DFT results

r²SCAN run on TaIr3 [No. 194] (remark: metallic, and in good metals electrons carry most of the heat) finished: electron thermal conductivity k_e at 300 K (WF law) = 78 W/m·K, Pugh ratio (K/G) = 1.70, longitudinal elastic wave velocity (v_l) = 5.43 km/s, speed of sound (transverse waves) = 3.12 km/s, average elastic wave velocity v_m = 3.46 km/s, Debye temp. = 420 K, lower limit of lattice thermal conductivity = 1.1 W/m·K